Computed values

r2SCAN predicts that NdTiGe (space group P4/nmm) (remark: 4f levels left out) has a computed band gap of 0.00 eV.